Computed values

Formula & Space group & System & Functional & Remark & Result \\
\hline
1T-SiTe2 & No. 164 & Ir incorporated on the Si sublattice, 1 in 9 & DFT (r2SCAN) & - & density of electronic states g(E) within roughly 0.4 eV on either side of the Fermi level 0.352 states/eV per atom \\
Sr8TeSe3H8 & No. 12 & - & hybrid DFT (HSE06) & - & E_mix (ref. Sr2TeH2 and Sr2SeH2, both I4/mmm) 6.466 meV per atom \\
AlPSiS & No. 156 & isolated sheet, 3 layers & HLE16 & doubtful & ionization energy 7.6 eV \\
BaCaZn & No. 123 & (1 1 0) slab, 8.2 Å film & hybrid DFT (HSE06) & - & WF 2.7 eV \\
BaAg3In & - & thin (100)-oriented layer, about 8 Å thick, with Au for the outermost Ag & DFT (PBEsol) & - & theoretical E_gap 0.0 eV \\
Mn4CuAl5 & P4/mmm & (110) surface, 7.8 Å film & hybrid DFT (HSE06) & - & theoretical E_gap 0.0 eV \\
Zr5SnSb2 & No. 15 & neutral H interstitial, 32-atom cell & DFT (r2SCAN) & - & maximum host-atom displacement 0.230 Å \\
AgZn2TlS4 & No. 121 & - & hybrid DFT (HSE06) & - & E_f -0.6 eV/atom \\
TaNb2Ru5 & No. 55 & - & DFT (PBEsol) & - & E_f -0.3 eV/atom \\
GeSiO4 & No. 113 & (0 0 1) slab, 16.7 Å film & r²SCAN+D3(BJ) & - & electron affinity (EA) 5.0 eV \\
2H-MoSe2 & - & Sn incorporated on the Mo sublattice, 1 in 8 & MS0 & - & theoretical gap between the highest occupied and lowest unoccupied levels 0.000 eV \\
MgHg2SSe2 & No. 36 & (0 1 0) slab, 10.9 Å film & DFT (r2SCAN) & - & ionization energy 5.9 eV \\
Sc2S & No. 186 & - & r²SCAN+D3(BJ)-ATM & - & density of electronic states g(E) within roughly 0.4 eV on either side of the Fermi level 0.904 states/eV per atom \\
ScZrBi & No. 129 & (1 0 0) slab, 10.6 Å film & SCAN+rVV10 & doubtful: it includes the strain energy of another functional's geometry & surface formation energy 1.5 J/m^2 \\
TaW6 & No. 139 & - & PET-OMAD-S (machine-learned potential) & - & mean atomic volume 16 Å^3/atom \\
Rh8Al7Sb & No. 65 & middle pair & PET-OMat-S (machine-learned potential) & - & E_int of the pair (< 0 for attraction) -0.398 eV \\
Mn3Ru2CoAs3 & No. 38 & - & r²SCAN+rVV10 & - & density of electronic states g(E) within roughly 0.2 eV on either side of the Fermi level 0.419 states/eV per atom; degree of spin polarisation around EF -34.58 %; maximum atom-resolved spin moment 3.898 μ_B \\
Ti2NbRu6Al3 & No. 164 & - & PET-MAD-S 1.6 (machine-learned potential) & without LO-TO splitting & highest Γ-point phonon frequency 319 1/cm \\
W5Mo4 & - & (100) film, about 9 Å thick, with Ru for the outermost W & HSEsol+SOC & - & density of electronic states g(E) within roughly 0.2 eV on either side of the Fermi level 0.556 states/eV per atom \\
NiAl5 & No. 123 & (1 1 0) slab, 3.9 Å film & MACE-MPA-0 (machine-learned potential) & - & surface formation energy 1.1 J/m^2 \\
Zr3FeN & No. 63 & Co incorporated on the Fe sublattice, 1 in 6 & GAM & doubtful & maximum atom-resolved spin moment 1.681 μ_B \\
Ti5ZnGa2 & C2/m & Al substituting for Zn, 1 in 4 & DFT (r2SCAN) & - & density of electronic states g(E) within roughly 0.4 eV on either side of the Fermi level 0.907 states/eV per atom \\
Na2ZrCl6 & No. 148 & isolated sheet, 2 layers & MS-PBEl & - & electron affinity (EA) 4.1 eV \\
breyite (CaSiO3) & No. 2 & Hf incorporated on the Ca sublattice (site 2 of 3), 1 in 6 & DFT (r2SCAN) & - & theoretical largest Eg near the Fermi energy 4.101 eV; theoretical gap between the highest occupied and lowest unoccupied levels 0.385 eV \\